Simulation summary

compound & space group & system & functional & remark & result \\
\hline
monoclinic Ga$_{2}$O$_{3}$ & - & aluminum-on-gallium substitution neighboring a zinc-on-gallium substitution ($\mathrm{Al_{Ga}}$–$\mathrm{Zn_{Ga}}$), charge +1, spin 1, on the Ga site with 4 O at a mean 1.84 Å and the Ga site with 6 O at a mean 2.00 Å, about C1 symmetry, nucleus: O with 3 Ga at 1.86 to 2.01 Å, 2.41 Å from the atom with the most spin & r²SCAN on HSE06 geometries & in a test radical the isotropic part was over 25% off the all-electron value & ¹⁷O isotropic hyperfine coupling constant -26.3 MHz; ¹⁷O anisotropic HFCC A$_{aniso}$ (A∥ = A$_{iso}$ + 2A_aniso) -19.2 MHz \\
A-type La$_{2}$O$_{3}$ & - & aluminum-on-lanthanum substitution neighboring interstitial oxygen ($\mathrm{Al_{La}}$–$\mathrm{O_{i}}$), charge +1, spin 1/2, about C1 symmetry, nucleus: O with 1 O at 1.34 Å and 5 La at 2.69 to 3.00 Å, 1.34 Å from the atom with the most spin & r²SCAN on HSE06 geometries & in a test radical the isotropic part was over 25% off the all-electron value & ¹⁷O isotropic hyperfine coupling constant -38.7 MHz; ¹⁷O anisotropic HFCC A$_{aniso}$ (A∥ = A$_{iso}$ + 2A_aniso) -49.8 MHz \\
ordered Hf$_{0.5}$Zr$_{0.5}$O$_{2}$ & #7 & gallium-on-hafnium substitution neighboring an yttrium-on-hafnium substitution ($\mathrm{Ga_{Hf}}$–$\mathrm{Y_{Hf}}$), polar orthorhombic phase, Hf and Zr in alternate (001) planes, charge -1, spin 1/2, about C1 symmetry, nucleus: O with 1 Hf at 2.05 Å, 1 Ga at 2.10 Å, 1 Zr at 2.19 Å and 1 O at 2.33 Å, 2.33 Å from the atom with the most spin & PBEsol on HSE06 geometries & a lower, rearranged state exists & ¹⁷O isotropic hyperfine coupling constant -35.1 MHz; ¹⁷O anisotropic HFCC A$_{aniso}$ (A∥ = A$_{iso}$ + 2A_aniso) -48.4 MHz; e²qQ/h for ¹⁷O -4.20 MHz; net spin within the atom's Voronoi cell 0.311 electrons \\
baddeleyite (ZrO$_{2}$) & - & manganese-on-zirconium substitution ($\mathrm{Mn_{Zr}}$), charge +1, spin 2, about C1 symmetry, nucleus: O with 1 Mn at 2.05 Å and 3 Zr at 2.16 to 2.48 Å, 2.05 Å from the atom with the most spin & r²SCAN on HSE06 geometries & in a test radical the isotropic part was over 25% off the all-electron value & ¹⁷O isotropic hyperfine coupling constant -0.88 MHz; ¹⁷O anisotropic HFCC A$_{aniso}$ (A∥ = A$_{iso}$ + 2A_aniso) 1.61 MHz \\
monoclinic HfO2 & P21/c & Y on Hf's site next to Zr on Hf's site, charge +1, spin 1, about C1 symmetry, nucleus: O with 3 Hf at 2.08 to 2.36 Å and 1 O at 2.27 Å, 2.67 Å from the atom with the most spin & hybrid DFT (HSE06) & - & ¹⁷O isotropic hyperfine coupling constant -33.2 MHz; ¹⁷O anisotropic HFCC A$_{aniso}$ (A∥ = A$_{iso}$ + 2A_aniso) -34.1 MHz; e²qQ/h for ¹⁷O -7.23 MHz; η$_{EFG}$ 0.26; net spin within the atom's Voronoi cell 0.506 electrons; s-projected spin magnetization within the atom's PAW sphere 0.012 electrons \\
corundum (Al$_{2}$O$_{3}$) & - & fluorine-on-oxygen substitution neighboring a fluorine-on-oxygen substitution ($\mathrm{F_{O}}$–$\mathrm{F_{O}}$), charge +1, spin 1/2, about C2 symmetry, nucleus: O with 4 Al at 1.86 to 1.99 Å, 1.99 Å from the atom with the most spin & DD-PBE0 on HSE06 geometries & this charge is never the stable one & ¹⁷O isotropic hyperfine coupling constant -169 MHz; ¹⁷O anisotropic HFCC A$_{aniso}$ (A∥ = A$_{iso}$ + 2A_aniso) -13.4 MHz; e²qQ/h for ¹⁷O 2.08 MHz; net spin within the atom's Voronoi cell 0.101 electrons \\
rutile TiO$_{2}$ & - & iridium-on-titanium substitution ($\mathrm{Ir_{Ti}}$), charge 0, spin 1/2, about C2h symmetry, nucleus: O with 2 Ti at 1.91 to 1.95 Å and 1 Ir at 2.02 Å, 2.02 Å from the atom with the most spin, mean of 2 alike & DD-PBE0 on HSE06 geometries & - & ¹⁷O isotropic hyperfine coupling constant -0.76 MHz; ¹⁷O anisotropic HFCC A$_{aniso}$ (A∥ = A$_{iso}$ + 2A_aniso) -1.50 MHz; e²qQ/h for ¹⁷O -5.05 MHz; net spin within the atom's Voronoi cell 0.005 electrons \\
cubic Y$_{2}$O$_{3}$ & #206 & nitrogen-on-oxygen substitution neighboring the yttrium vacancy ($\mathrm{N_{O}}$–$\mathrm{V_{Y}}$), charge -3, spin 1/2, on the Y site with 6 O at a mean 2.28 Å, about C1 symmetry, nucleus: O with 4 Y at 2.22 to 2.38 Å, 2.89 Å from the atom with the most spin & r²SCAN on HSE06 geometries & in a test radical the isotropic part was over 25% off the all-electron value & ¹⁷O isotropic hyperfine coupling constant -7.14 MHz; ¹⁷O anisotropic HFCC A$_{aniso}$ (A∥ = A$_{iso}$ + 2A_aniso) -4.02 MHz \\
rutile GeO2 & P42/mnm & F on O's site next to N on O's site, charge +1, spin 1/2, about C2v symmetry, nucleus: O with 3 Ge at 1.88 to 1.92 Å, 2.7 Å from the atom with the most spin, mean of 4 alike & DD-PBE0 on HSE06 geometries & - & ¹⁷O isotropic hyperfine coupling constant -1.43 MHz; ¹⁷O anisotropic HFCC A$_{aniso}$ (A∥ = A$_{iso}$ + 2A_aniso) -2.34 MHz; e²qQ/h for ¹⁷O 7.69 MHz; net spin within the atom's Voronoi cell 0.010 electrons \\
tetragonal rutile SnO$_{2}$ & - & calcium-on-tin substitution ($\mathrm{Ca_{Sn}}$), charge +1, spin 3/2, about Cs symmetry, nucleus: O with 3 Sn at 2.04 to 2.12 Å, 2.8 Å from the atom with the most spin, mean of 2 alike & r²SCAN on HSE06 geometries & the ground state is unsure; in a test radical the isotropic part was over 25% off the all-electron value & ¹⁷O isotropic hyperfine coupling constant -2.87 MHz; ¹⁷O anisotropic HFCC A$_{aniso}$ (A∥ = A$_{iso}$ + 2A_aniso) 2.23 MHz \\
MgO & Fm-3m & B on Mg's site next to a vacancy of O, charge 0, spin 1/2, about Cs symmetry, nucleus: O with 6 Mg at 2.09 to 2.18 Å, 4.55 Å from the atom with the most spin, mean of 2 alike & hybrid DFT (HSE06) & - & ¹⁷O isotropic hyperfine coupling constant -15.3 MHz; ¹⁷O anisotropic HFCC A$_{aniso}$ (A∥ = A$_{iso}$ + 2A_aniso) -1.51 MHz; e²qQ/h for ¹⁷O -0.52 MHz; η$_{EFG}$ 0.48; net spin within the atom's Voronoi cell 0.012 electrons; s-projected spin magnetization within the atom's PAW sphere 0.002 electrons \\
wurtzite ZnO & #186 & nitrogen-on-oxygen substitution neighboring a sodium-on-zinc substitution ($\mathrm{N_{O}}$–$\mathrm{Na_{Zn}}$), charge +2, spin 1, about C1 symmetry, nucleus: O with 1 N at 1.25 Å, 1 Zn at 2.11 Å and 1 Na at 2.21 Å, 1.25 Å from the atom with the most spin & DD-PBE0 on HSE06 geometries & - & ¹⁷O isotropic hyperfine coupling constant -26.2 MHz; ¹⁷O anisotropic HFCC A$_{aniso}$ (A∥ = A$_{iso}$ + 2A_aniso) 28.1 MHz; e²qQ/h for ¹⁷O -7.12 MHz; net spin within the atom's Voronoi cell 0.601 electrons \\
low quartz (SiO$_{2}$) & - & boron-on-silicon substitution neighboring a sulfur-on-oxygen substitution ($\mathrm{B_{Si}}$–$\mathrm{S_{O}}$), charge +2, spin 1/2, about C1 symmetry, nucleus: O with 2 Si at 1.59 to 1.63 Å, 3.81 Å from the atom with the most spin & PBEsol on HSE06 geometries & - & ¹⁷O isotropic hyperfine coupling constant -4.39 MHz; ¹⁷O anisotropic HFCC A$_{aniso}$ (A∥ = A$_{iso}$ + 2A_aniso) -1.07 MHz; e²qQ/h for ¹⁷O -5.31 MHz; net spin within the atom's Voronoi cell 0.006 electrons \\